{"compound": "BaCo2O4", "space_group": "Ama2, orthorhombic", "method": "r²SCAN+U", "crystal density [g/cm3]": 4.85}
{"compound": "CeBC3", "space_group": "Amm2, orthorhombic", "method": "DFT-PBE", "crystal density [g/cm3]": 5.82, "formation energy ΔEcp relative to the most competing phases [meV atom⁻¹]": 71, "cohesive energy Ec [eV/atom]": 7.05, "DOS(EF) [per eV per atom]": 0.85}
{"compound": "Ho4O4(BO3)Cl", "space_group": "P2_1/c, monoclinic", "method": "r²SCAN+rVV10", "crystal density [g/cm3]": 7.71, "formation energy ΔEcp relative to the most competing phases [meV atom⁻¹]": -12}
{"compound": "cubic double perovskite Sr2CrWO6", "method": "DFT-r2SCAN", "crystal density [g/cm3]": 7.02, "cohesive energy Ec [eV/atom]": 6.03, "DOS(EF) [per eV per atom]": 0.16}